Calculated properties

According to r2SCAN meta-GGA, NiPd6InTe [P4/mmm] (remark: the magnetic order is undecided) has a largest atomic moment of 1.31 μB, a magnetisation of 0.09 T and a size of the spin polarisation at Fermi level of 0.00 %. At the r2SCAN+U level, Na3Mg2Mo3O8 [I2_13] shows a largest atomic moment of 1.67 μB, a magnetisation of 0.00 T and a lead of parallel spins over the best other order of -115 meV per magnetic atom. At the r2SCAN meta-GGA level, TaCrC [P4/nmm] shows a largest atomic moment of 1.86 μB, a magnetisation of 0.00 T, a size of the spin polarisation at Fermi level of 0.00 % and a lead of parallel spins over the best other order of -169 meV per magnetic atom. At the r2SCAN meta-GGA level, Cs3Mn3InAsF9 [I-42m] shows a largest atomic moment of 4.28 μB, a magnetisation of 0.00 T and a lead of parallel spins over the best other order of -29 meV per magnetic atom.